Calculated properties

| compound | space group | case | functional | remark | maximum zone-center phonon frequency (no LO-TO splitting) [1/cm] |
|---|---|---|---|---|---|
| BeHg3S2Se2 | Fmm2 | under biaxial strain of -2% in the (001) plane | SevenNet-0+D3(BJ) (machine-learned potential) | without LO-TO splitting | 498 |